First-principles data

The reaction GeH4(g) + H* → GeH3* + H2(g) (exchange with a surface group; the molecule's Ge atom gives one of its own H atoms to the leaving group, and takes the surface's) at a surface Sn atom next to Ge on Ge(001)-2x1:H (2.56 nm² supercell) was studied in r2SCAN+rVV10 (remark: not checked against measurements), where its adsorption energy before reaction (negative if bound) equals -0.21 eV and its reaction energy (from the separated reactants to the separated products, at the best site found) equals -0.53 eV.